Relaxed structures from a DFT study of interstitial C near the interface of amorphous HfO2 on amorphous InGaZn4O7

They can include metastable forms and reference structures, such as a clean host or a free molecule. Learned potentials proposed many of the starting structures, and made any amorphous part.

A periodic cell (CGa11Hf40In11O157Zn44, charge +2), relaxed in r2SCAN:
264
Lattice="11 0 0 0 11 0 0 0 26.5684" pbc="T T T"
O 7.43 8.789 0.122
O 4.656 8.602 0.247
O 2.912 6.692 0.611
O 0.049 7.34 0.644
In 1.642 2.516 0.804
Zn 10.869 0.047 0.922
Zn 1.822 8.346 0.886
O 1.652 10.201 0.94
Zn 7.344 6.939 0.977
O 9.641 9.618 1.135
Zn 5.979 1.754 1.269
O 1.487 4.512 1.34
O 6.094 5.479 1.319
O 5.512 10.849 1.436
C 4.252 8.795 1.489
In 7.693 10.321 1.652
Zn 4.317 6.004 1.835
Zn 3.462 10.725 1.9
O 10.871 1.711 2.007
O 4.81 7.973 2.312
Zn 10.072 8.025 2.299
O 2.736 1.605 2.38
O 7.757 1.232 2.6
O 5.476 3.094 2.558
O 8.421 7.105 2.639
O 8.844 4.017 2.743
Zn 6.898 4.349 2.695
Ga 9.262 2.258 2.85
Zn 1.485 5.161 3.1
O 3.479 5.53 3.537
Zn 1.055 1.744 3.616
In 3.771 3.089 3.609
O 0.152 6.431 3.703
O 7.061 9.761 3.696
Zn 5.434 8.773 3.973
O 10.332 9.106 4.038
O 4.188 10.377 4.024
In 9.019 5.688 4.092
Zn 5.975 0.425 4.186
O 1.795 3.478 4.278
O 2.3 8.254 4.534
O 10.059 1.812 4.555
O 7.037 4.914 4.615
Ga 0.494 7.865 4.808
Zn 8.352 8.86 4.816
Zn 10.261 10.909 4.775
Ga 3.431 6.748 4.946
O 5.049 2.047 5.009
O 1.397 0.248 5.053
Ga 2.832 9.969 5.16
O 5.079 7.498 5.443
Zn 6.369 3.373 5.475
O 8.296 7.17 5.696
Zn 1.016 4.583 5.776
O 10.038 4.913 5.838
Zn 9.588 3.015 6.102
Zn 6.56 6.145 6.127
O 8.955 10.334 6.138
O 2.407 5.925 6.272
O 6.065 10.812 6.296
Ga 1.256 1.327 6.603
O 0.187 7.858 6.618
Zn 4.737 1.233 6.738
O 7.785 2.391 6.703
Ga 7.709 0.471 6.93
O 0.549 2.984 6.874
O 5.369 4.569 6.87
Zn 5.311 9.022 6.905
O 3.334 9.459 6.892
In 9.491 6.531 7.342
O 2.91 1.089 7.375
Zn 10.328 9.537 7.456
O 0.086 0.354 7.645
Zn 3.715 5.181 7.617
Zn 1.882 7.576 7.754
O 7.66 5.503 7.981
In 6.606 3.648 8.418
O 6.26 8.256 8.37
O 5.255 2.01 8.472
Ga 2.696 10.449 8.476
O 7.677 0.238 8.734
Zn 0.663 3.873 8.682
O 10.786 5.598 8.708
O 3.427 6.866 8.775
O 9.402 8.374 8.751
O 1.371 9.175 8.811
O 2.616 4.12 8.941
Zn 3.344 2.331 9.204
Ga 0.246 0.945 9.404
Zn 5.756 0.542 9.638
In 6.775 6.464 9.623
O 4.205 10.221 9.613
Zn 4.573 8.277 9.692
O 2.053 0.793 9.796
O 10.679 2.618 9.779
In 7.724 9.346 9.825
O 5.345 4.926 10.018
Zn 8.295 1.365 10.424
O 7.383 3.136 10.401
In 10.932 8.994 10.383
O 10.076 10.938 10.354
In 3.285 5.54 10.479
Ga 10.345 5.933 10.45
O 8.496 6.122 10.856
O 6.253 8.055 10.902
O 4.085 2.122 11.036
O 0.607 7.137 11.008
O 6.938 0.021 11.104
Zn 5.587 3.377 11.368
In 3.333 0.019 11.539
O 9.008 8.899 11.519
Zn 8.474 4.277 11.626
O 3.772 7.332 11.572
Zn 10.786 2.635 11.749
O 10.496 4.571 11.705
O 1.55 9.877 11.918
Zn 2.063 8.029 12.142
O 2.408 4.702 12.179
O 9.098 1.638 12.305
Zn 9.427 10.677 12.271
Zn 2.763 2.694 12.419
Zn 8.311 7.402 12.527
Ga 5.205 8.026 12.593
O 4.761 9.82 12.594
O 1.03 1.861 12.963
Zn 6.427 10.829 12.964
Zn 0.579 5.477 13.097
O 5.149 4.013 13.181
O 6.556 7.026 13.395
O 3.718 0.98 13.451
O 8.199 4.13 13.54
O 1.439 7.155 13.726
Zn 1.044 10.888 13.705
O 6.566 1.64 13.821
Zn 3.502 4.982 13.815
Ga 8.295 2.305 13.89
O 9.573 6.679 13.86
O 10.21 9.993 13.896
Zn 6.501 5.101 13.952
Zn 10.755 8.139 14.329
O 7.175 9.592 14.292
O 2.927 3.169 14.445
O 10.929 4.295 14.634
O 4.517 8.161 14.621
Zn 4.079 10.28 14.58
Hf 4.814 2.222 14.708
O 2.202 9.734 14.867
Hf 1.088 2.683 15.006
O 9.349 1.555 15.202
Hf 9.272 5.279 15.334
Hf 2.577 7.727 15.403
Hf 8.754 10.318 15.407
O 3.05 5.758 15.501
Hf 6.514 7.853 15.532
O 0.986 0.839 15.604
O 7.251 5.906 15.598
O 4.758 0.671 16.019
O 5.053 3.777 16.047
O 0.643 7.921 16.137
O 8.468 8.346 16.133
O 8.175 3.769 16.209
O 7.54 0.464 16.562
O 10.273 9.984 16.648
O 1.78 3.291 16.825
Hf 1.327 10.275 16.881
O 5.362 6.589 17.003
O 5.852 9.108 17.01
O 9.797 6.028 17.119
Hf 8.722 2.088 17.225
Hf 3.327 4.614 17.175
O 2.906 8.774 17.161
Hf 6.565 4.723 17.357
Hf 10.122 8.026 17.497
Hf 5.83 0.069 17.682
O 1.927 0.687 18.125
O 10.219 3.509 18.07
Hf 4.45 7.926 18.192
O 10.121 1.019 18.314
O 7.213 2.867 18.316
O 2.945 6.239 18.349
Hf 0.865 2.288 18.544
O 4.855 4.281 18.507
O 7.647 5.829 18.717
O 0.389 9.363 18.672
O 8.755 8.687 18.934
O 7.444 0.282 19.039
O 4.668 9.896 18.974
O 5.052 1.504 19.218
O 2.277 3.82 19.199
Hf 9.534 5.129 19.161
O 0.212 6.806 19.292
Hf 9.31 10.628 19.617
O 5.573 7.408 19.85
Hf 4.135 3.235 20.088
Hf 1.8 5.7 20.076
Hf 7.162 2.013 20.302
Hf 7.616 7.688 20.266
O 8.61 3.662 20.374
Hf 1.018 8.818 20.444
O 0.564 2.002 20.545
O 2.68 7.572 20.64
Hf 4.307 10.995 20.572
O 10.899 4.684 20.764
O 2.349 10.312 20.753
O 8.93 1.161 20.861
O 8.96 6.425 20.87
O 5.861 3.468 21.072
O 10.803 10.361 21.114
O 3.279 1.698 21.184
O 3.465 4.95 21.24
O 8.288 9.529 21.317
O 6.124 0.537 21.441
Hf 9.951 2.78 21.586
Hf 4.626 7.412 21.695
O 4.738 9.448 21.847
Hf 1.525 0.793 21.937
O 10.843 7.981 22.127
O 6.701 7.918 22.153
Hf 10.156 5.898 22.416
O 1.335 5.954 22.386
O 7.804 2.577 22.65
Hf 6.636 10.01 22.633
O 5.545 5.924 22.787
O 1.59 3.143 22.889
Hf 6.478 4.12 22.917
O 10.754 1.178 23.043
Hf 9.927 9.912 23
Hf 2.82 4.58 23.146
O 10.177 4.008 23.247
O 8.136 5.557 23.248
O 1.259 9.78 23.188
O 3.448 7.502 23.359
O 4.548 3.459 23.569
Hf 1.397 7.726 23.551
O 8.252 10.933 23.582
O 2.484 0.863 23.798
O 8.661 8.379 23.979
Hf 7.052 7.058 24.115
O 5.718 0.632 24.237
O 5.799 8.839 24.425
Hf 0.339 2.624 24.534
Hf 7.758 1.633 24.589
O 10.913 6.806 24.611
Hf 4.025 1.889 24.803
O 2.486 5.765 24.841
O 7.073 3.664 24.91
O 10.62 9.721 25.026
Zn 8.971 4.548 25.076
O 9.438 2.27 25.22
Hf 1.762 10.519 25.177
Hf 3.931 7.263 25.343
O 2.341 3.019 25.433
O 5.569 6.179 25.358
O 2.172 8.497 25.365
O 10.886 4.264 25.76
O 8.361 6.443 25.817
O 3.725 0.043 25.872
Hf 9.489 8.262 25.882
Hf 5.704 10.314 25.884
O 0.719 1.107 25.99
Zn 5.817 4.389 26.246
O 7.287 0.58 26.333
Hf 1.033 5.742 26.308
O 4.979 2.639 26.391

A periodic cell (CGa11Hf40In11O157Zn44, charge +2), relaxed in r2SCAN:
264
Lattice="11 0 0 0 11 0 0 0 26.5684" pbc="T T T"
O 4.827 8.481 0.257
O 6.865 9.114 0.367
O 10.983 7.162 0.594
O 2.939 6.54 0.701
C 6.019 8.211 0.734
In 1.463 2.388 0.913
O 9.574 9.508 0.924
Zn 0.123 10.682 1.113
Zn 5.566 1.802 1.187
Zn 7.321 6.704 1.202
O 6.096 5.19 1.375
O 5.261 10.931 1.382
O 1.302 4.391 1.472
O 1.888 9.899 1.556
Zn 2.65 8.218 1.707
In 7.806 10.549 1.657
Zn 4.431 5.912 1.988
O 10.865 1.443 2.135
Zn 10.099 7.917 2.207
Zn 3.469 10.902 2.151
O 2.709 1.718 2.478
O 5.537 2.839 2.729
Zn 6.969 4.079 2.741
O 8.473 7.019 2.693
O 8.933 3.922 2.775
O 4.086 7.622 2.916
O 7.851 1.138 2.956
Ga 9.352 2.185 3.023
Zn 1.476 5.037 3.235
O 7.034 9.682 3.547
O 3.495 5.242 3.617
Zn 5.413 8.737 3.62
Zn 1.087 1.711 3.742
O 0.178 6.414 3.687
In 3.787 3.098 3.768
O 10.286 9.094 3.936
O 4.207 10.416 4.017
In 9.066 5.614 4.132
Zn 6.055 0.469 4.182
O 1.758 3.417 4.454
O 7.082 4.835 4.6
O 2.218 8.314 4.608
O 10.148 1.794 4.705
Ga 3.522 6.843 4.704
Zn 8.319 8.795 4.709
Ga 0.44 7.876 4.782
Zn 10.278 10.856 4.792
O 1.411 0.218 5.118
O 5.043 2.051 5.129
Ga 2.862 9.969 5.178
O 5.159 7.514 5.422
Zn 6.4 3.345 5.541
O 8.308 7.14 5.676
Zn 1.093 4.631 5.902
O 10.095 4.918 5.884
Zn 6.549 6.149 6.039
O 8.952 10.273 6.11
Zn 9.646 3.032 6.222
O 2.494 6.042 6.214
O 6.136 10.822 6.244
Ga 1.249 1.346 6.632
O 0.152 7.859 6.593
O 7.834 2.387 6.742
Zn 5.437 8.999 6.736
Zn 4.758 1.159 6.79
Ga 7.768 0.462 6.922
O 5.418 4.598 6.883
O 3.414 9.466 6.9
O 0.576 3.006 6.976
In 9.501 6.535 7.349
O 2.911 1.092 7.402
Zn 10.344 9.527 7.441
Zn 3.744 5.238 7.556
Zn 1.99 7.633 7.597
O 0.061 0.364 7.656
O 7.711 5.48 8.015
O 6.367 8.302 8.304
In 6.628 3.647 8.427
O 5.28 2.008 8.482
Ga 2.707 10.454 8.468
O 7.719 0.242 8.732
O 10.773 5.586 8.742
Zn 0.692 3.887 8.765
O 3.471 6.908 8.827
O 9.437 8.366 8.76
O 1.402 9.155 8.756
O 2.659 4.145 8.899
Zn 3.358 2.34 9.19
Ga 0.249 0.938 9.415
Zn 4.666 8.348 9.425
In 6.784 6.447 9.606
O 4.221 10.243 9.596
Zn 5.77 0.561 9.657
O 2.052 0.78 9.813
O 10.683 2.606 9.813
In 7.745 9.337 9.787
O 5.364 4.904 10.011
Zn 8.306 1.357 10.411
O 7.392 3.12 10.412
In 10.975 8.965 10.356
O 10.11 10.896 10.364
In 3.313 5.523 10.466
Ga 10.323 5.932 10.47
O 6.088 8.008 10.823
O 8.471 6.134 10.885
O 4.105 2.091 11.021
O 0.596 7.121 11.055
O 6.944 10.985 11.093
Zn 5.597 3.36 11.36
O 8.969 8.875 11.5
In 3.33 10.993 11.523
Zn 8.448 4.278 11.635
O 10.448 4.564 11.725
Zn 10.787 2.636 11.771
O 1.584 9.799 11.9
O 2.307 4.599 12.078
O 3.734 6.916 12.071
Zn 2.09 7.967 12.184
Zn 9.404 10.648 12.24
O 9.098 1.618 12.289
Zn 2.769 2.673 12.391
Zn 8.317 7.398 12.548
Ga 5.193 7.969 12.54
O 4.72 9.75 12.566
Zn 6.38 10.798 12.937
O 1.037 1.832 12.966
Zn 0.573 5.462 13.083
O 5.15 4.023 13.151
O 3.722 0.954 13.444
O 6.552 7.046 13.403
O 8.187 4.126 13.558
Zn 3.499 5.127 13.607
Zn 1.035 10.886 13.686
O 6.545 1.629 13.77
O 1.386 7.138 13.775
Ga 8.274 2.293 13.85
O 9.555 6.682 13.884
O 10.203 9.996 13.873
Zn 6.486 5.105 13.961
Zn 10.744 8.149 14.326
O 7.151 9.602 14.281
O 2.96 3.218 14.403
O 10.931 4.288 14.642
Zn 4.071 10.274 14.592
Hf 4.812 2.244 14.669
O 4.508 8.235 14.727
O 2.17 9.744 14.868
Hf 1.136 2.708 14.975
O 9.305 1.549 15.181
Hf 9.276 5.279 15.34
O 3.109 5.778 15.407
Hf 2.568 7.736 15.415
Hf 8.73 10.347 15.364
Hf 6.492 7.865 15.518
O 0.971 0.88 15.606
O 7.251 5.918 15.602
O 4.752 0.702 16.011
O 5.112 3.788 16.022
O 8.454 8.369 16.114
O 8.183 3.789 16.232
O 0.631 7.963 16.16
O 7.519 0.478 16.541
O 10.234 10.026 16.621
O 1.823 3.327 16.809
Hf 1.296 10.297 16.862
O 5.354 6.577 17.012
O 5.859 9.11 17.018
Hf 3.38 4.641 17.073
O 9.794 6.047 17.136
Hf 8.715 2.086 17.202
O 2.879 8.799 17.187
Hf 6.572 4.735 17.353
Hf 10.075 8.062 17.455
Hf 5.824 0.074 17.655
O 1.922 0.71 18.096
O 10.234 3.532 18.054
Hf 4.438 7.942 18.179
O 10.123 1.054 18.301
O 7.214 2.872 18.312
O 2.924 6.227 18.269
Hf 0.888 2.321 18.507
O 4.855 4.275 18.484
O 0.295 9.422 18.657
O 7.653 5.859 18.755
O 8.72 8.681 18.921
O 7.458 0.284 19.009
O 4.709 9.889 18.976
O 5.055 1.506 19.213
O 2.279 3.8 19.235
Hf 9.545 5.117 19.165
O 0.264 6.882 19.337
Hf 9.335 10.622 19.557
O 5.575 7.391 19.823
Hf 1.837 5.708 20.02
Hf 4.144 3.24 20.068
Hf 7.617 7.625 20.217
Hf 7.166 1.997 20.274
O 8.607 3.652 20.358
Hf 1.025 8.778 20.375
O 0.586 2.015 20.525
O 2.74 7.6 20.56
O 2.358 10.317 20.568
Hf 4.316 10.985 20.556
O 10.921 4.688 20.728
O 8.933 1.132 20.844
O 8.968 6.405 20.912
O 5.863 3.429 21.095
O 10.84 10.362 21.064
O 3.29 1.681 21.203
O 3.552 5.061 21.15
O 8.34 9.526 21.316
O 6.133 0.528 21.427
Hf 9.954 2.753 21.555
Hf 4.641 7.404 21.651
Hf 1.524 0.722 21.815
O 4.695 9.44 21.879
O 6.701 7.945 22.104
O 10.873 8.027 22.108
O 1.35 6.029 22.316
Hf 10.212 5.897 22.416
Hf 6.653 9.991 22.594
O 7.857 2.577 22.667
O 5.671 5.918 22.697
Hf 6.508 4.109 22.92
Hf 9.863 9.899 22.87
O 10.785 1.166 22.965
O 1.752 3.363 23.046
O 1.583 9.758 23.005
Hf 2.95 4.825 23.098
O 10.266 3.96 23.192
O 8.228 5.535 23.398
O 3.466 7.203 23.35
Hf 1.438 7.775 23.515
O 4.578 3.582 23.605
O 8.228 10.901 23.598
O 2.27 1.037 23.779
O 8.74 8.333 23.88
Hf 7.068 7.101 24.087
O 5.662 0.838 24.265
O 5.984 9.011 24.412
Hf 0.457 2.554 24.489
O 10.936 6.757 24.535
Hf 7.764 1.608 24.59
Hf 3.885 2.027 24.739
O 10.815 9.573 24.757
O 7.112 3.629 24.932
Zn 9.059 4.28 24.902
O 2.45 5.653 24.951
Hf 1.786 10.485 25.002
O 9.511 2.168 25.135
O 5.56 6.197 25.293
O 2.327 8.523 25.291
Hf 3.814 7.112 25.47
O 2.221 2.921 25.629
O 10.854 4.206 25.73
Hf 9.767 8.074 25.708
O 3.612 0.098 25.753
Hf 5.548 10.492 25.835
O 8.17 6.85 25.936
O 0.74 0.828 26.118
Zn 5.829 4.412 26.178
O 4.808 2.774 26.335
O 7.214 0.659 26.402
Hf 1.033 5.602 26.456

A periodic cell (CGa11Hf40In11O157Zn44, charge +4), relaxed in r2SCAN:
264
Lattice="11 0 0 0 11 0 0 0 26.5684" pbc="T T T"
O 4.875 8.584 0.215
O 0.139 7.335 0.696
O 3.8 6.699 0.771
Zn 10.746 0.045 0.863
In 1.616 2.509 0.877
Zn 1.758 8.414 0.917
O 1.585 10.298 0.943
O 9.385 9.641 0.998
O 6.523 5.136 1.236
O 1.565 4.589 1.342
Zn 7.324 6.868 1.277
C 4.364 7.88 1.325
O 5.327 0.018 1.391
Zn 4.965 1.908 1.45
In 7.567 10.765 1.696
O 3.399 8.56 1.981
Zn 3.359 10.655 2.006
O 10.948 1.652 2.06
Zn 4.779 5.441 2.141
O 5.416 7.54 2.162
Zn 10.015 8.15 2.252
O 2.852 1.682 2.411
O 7.786 1.621 2.602
O 5.145 3.445 2.571
Zn 7.12 3.871 2.62
O 9.106 4.095 2.746
O 8.415 7.268 2.819
Ga 9.446 2.339 2.951
Zn 1.484 5.216 3.116
O 7.008 9.889 3.591
Zn 1.129 1.677 3.671
O 3.465 5.513 3.673
Zn 5.368 8.726 3.693
O 0.135 6.417 3.756
In 3.672 3.217 3.942
O 10.337 9.144 3.98
O 4.14 10.329 3.967
In 9.013 5.688 4.127
Zn 5.847 0.345 4.344
O 1.661 3.498 4.317
O 7.041 4.794 4.48
O 10.11 1.797 4.635
O 2.237 8.264 4.654
Zn 8.294 8.8 4.659
Ga 0.433 7.878 4.824
Zn 10.249 10.89 4.837
Ga 3.369 6.788 5.032
O 1.422 0.255 5.081
O 5.043 2.056 5.051
Ga 2.831 9.955 5.198
O 5.057 7.558 5.337
Zn 6.446 3.337 5.527
O 8.175 7.152 5.68
Zn 0.947 4.641 5.83
O 9.978 4.925 5.902
Zn 6.468 6.131 5.911
O 8.91 10.259 6.104
Zn 9.599 3.015 6.187
O 6.077 10.822 6.296
O 2.377 5.925 6.372
Ga 1.225 1.351 6.632
O 0.054 7.825 6.609
O 7.8 2.361 6.713
Zn 4.708 1.184 6.794
O 5.407 4.64 6.83
Zn 5.387 8.995 6.808
Ga 7.737 0.44 6.935
O 0.532 3.013 6.92
O 3.468 9.595 6.886
O 2.875 1.141 7.408
In 9.406 6.543 7.352
Zn 10.31 9.513 7.475
O 0.024 0.363 7.625
Zn 3.751 5.192 7.666
Zn 1.574 7.28 8
O 7.761 5.401 8.097
O 6.302 8.222 8.304
In 6.617 3.637 8.437
O 5.267 2.018 8.462
Ga 2.671 10.399 8.46
O 7.67 0.217 8.734
Zn 0.701 3.919 8.717
O 10.974 5.761 8.68
O 1.32 9.123 8.742
O 9.374 8.352 8.774
O 2.655 4.108 8.943
O 3.373 6.861 8.899
Zn 3.318 2.296 9.201
Ga 0.226 0.954 9.389
Zn 4.612 8.291 9.463
In 6.791 6.428 9.627
O 4.191 10.203 9.592
Zn 5.725 0.556 9.657
O 2.021 0.725 9.791
O 10.72 2.643 9.774
In 7.699 9.325 9.816
O 5.36 4.881 9.982
O 10.069 10.939 10.348
Zn 8.275 1.337 10.428
O 7.393 3.112 10.419
Ga 10.367 5.964 10.436
In 10.95 9.018 10.415
In 3.327 5.47 10.533
O 6.086 7.999 10.829
O 8.518 6.146 10.861
O 4.111 2.052 11.003
O 0.617 7.159 11.032
O 6.909 10.986 11.095
Zn 5.61 3.32 11.368
O 8.968 8.904 11.515
In 3.327 10.97 11.522
Zn 8.483 4.281 11.615
Zn 10.815 2.642 11.745
O 10.485 4.577 11.669
O 1.574 9.793 11.903
O 2.313 4.564 12.121
O 3.747 6.909 12.077
Zn 2.104 7.96 12.178
O 9.114 1.639 12.28
Zn 9.4 10.678 12.26
Zn 2.792 2.639 12.416
Zn 8.344 7.397 12.546
Ga 5.197 7.962 12.572
O 4.718 9.743 12.573
Zn 6.378 10.797 12.948
O 1.039 1.824 12.965
O 5.157 4.013 13.144
Zn 0.567 5.45 13.088
O 3.738 0.96 13.43
O 6.581 7.037 13.393
O 8.211 4.132 13.541
Zn 3.506 5.097 13.642
Zn 1.042 10.883 13.696
O 6.567 1.632 13.766
Ga 8.295 2.301 13.85
O 1.396 7.126 13.765
Zn 6.506 5.096 13.94
O 9.585 6.671 13.869
O 10.214 9.997 13.871
Zn 10.758 8.148 14.315
O 7.163 9.598 14.277
O 2.975 3.2 14.438
O 10.939 4.274 14.633
Zn 4.082 10.267 14.588
Hf 4.833 2.233 14.672
O 4.528 8.209 14.708
O 2.189 9.738 14.86
Hf 1.139 2.692 14.976
O 9.329 1.547 15.175
Hf 9.292 5.275 15.334
O 3.119 5.767 15.424
Hf 2.579 7.723 15.395
Hf 8.741 10.346 15.36
Hf 6.514 7.851 15.507
O 0.988 0.867 15.621
O 7.269 5.904 15.591
O 4.764 0.683 15.999
O 5.132 3.773 16.032
O 0.645 7.97 16.149
O 8.473 8.357 16.099
O 8.207 3.783 16.232
O 7.529 0.486 16.528
O 10.24 10.024 16.626
O 1.823 3.304 16.82
Hf 1.31 10.278 16.86
O 5.388 6.57 17.006
O 5.878 9.106 17.006
Hf 3.395 4.601 17.065
O 9.823 6.038 17.132
Hf 8.736 2.08 17.197
O 2.894 8.772 17.171
Hf 6.591 4.734 17.353
Hf 10.08 8.057 17.432
Hf 5.838 0.069 17.642
O 1.95 0.668 18.122
O 10.253 3.522 18.082
Hf 4.465 7.944 18.148
O 10.15 1.043 18.293
O 7.238 2.869 18.315
O 2.939 6.197 18.261
Hf 0.912 2.287 18.504
O 4.873 4.274 18.496
O 0.312 9.401 18.657
O 7.684 5.859 18.756
O 8.743 8.667 18.913
O 4.691 9.889 18.946
O 7.479 0.277 18.994
O 5.053 1.502 19.202
O 2.307 3.773 19.235
Hf 9.571 5.113 19.158
O 0.281 6.862 19.368
Hf 9.353 10.612 19.544
O 5.616 7.419 19.802
Hf 1.887 5.69 19.981
Hf 4.16 3.216 20.067
Hf 7.648 7.628 20.214
Hf 7.191 1.998 20.258
O 8.619 3.664 20.373
Hf 1.023 8.735 20.369
O 0.621 1.993 20.534
O 2.753 7.569 20.545
Hf 4.31 10.969 20.534
O 10.952 4.689 20.743
O 2.37 10.256 20.675
O 8.959 1.129 20.819
O 8.979 6.395 20.936
O 5.873 3.405 21.094
O 10.862 10.339 21.069
O 3.304 1.653 21.228
O 3.542 5.052 21.188
O 8.359 9.521 21.304
O 6.148 0.505 21.38
Hf 9.979 2.74 21.528
Hf 4.665 7.388 21.599
Hf 1.54 0.708 21.849
O 4.721 9.427 21.845
O 6.734 7.959 22.132
O 10.913 8.005 22.155
Hf 10.252 5.879 22.384
O 1.359 6.021 22.439
O 7.85 2.535 22.649
O 5.708 5.912 22.617
Hf 6.639 10.009 22.558
Hf 6.512 4.096 22.906
Hf 9.913 9.908 22.872
O 10.787 1.181 22.955
O 1.793 3.366 23.033
Hf 2.97 4.835 23.141
O 10.277 3.949 23.175
O 1.445 9.772 23.189
O 3.495 7.306 23.309
O 8.281 5.54 23.498
O 8.237 10.875 23.527
O 4.604 3.577 23.588
Hf 1.481 7.775 23.585
O 2.249 1.029 23.846
O 8.817 8.334 23.891
Hf 7.131 7.117 24.058
O 5.638 0.713 24.212
Hf 7.739 1.531 24.547
Hf 0.463 2.56 24.45
O 5.788 8.855 24.462
Hf 3.895 2.029 24.7
O 10.968 6.854 24.695
Zn 9.025 4.162 24.839
O 7.085 3.533 24.876
O 2.579 5.813 25.036
O 10.678 9.805 24.951
O 9.46 2.17 25.108
O 5.675 6.09 25.189
Hf 1.717 10.557 25.198
Hf 4.146 7.303 25.295
O 2.301 8.504 25.436
O 2.289 3.059 25.56
O 10.817 4.243 25.718
Hf 9.73 8.24 25.75
O 3.606 0.177 25.825
Hf 5.478 10.431 25.842
O 0.66 1.136 26.014
O 7.974 7.341 26.083
O 7.306 0.218 26.212
Zn 5.905 4.344 26.173
O 4.872 2.692 26.31
Hf 0.998 5.63 26.278
